Compound; Space group; Theory; Theoretical min. direct gap [eV]
rhombohedral BaAl2SnO6; R32; RPBE; 0.410